DFT results

IrPTe (P2<sub>1</sub>3) | WC | average electron effective mass: 0.61 m_e
Tl<sub>2</sub>GeSeTe (P2<sub>1</sub>/m) | r²SCAN | average electron effective mass: 0.21 m_e
CsLiGeF<sub>6</sub> (P312) | r2SCAN+rVV10 | average electron effective mass: 0.61 m_e
trigonal KLiPtF6 (No. 149) | PBEsol (remark: doubtful) | average electron effective mass: 6.98 m_e